Calculated properties

[GGA-PBE] tetragonal Bi1 Cs2 Tl2 [I4/m]: magnetic moment = 0.00 μB per atom
[GGA-PBE] Ba2PdO2F2 [I4/mmm]: magnetic moment = 0.00 μB per atom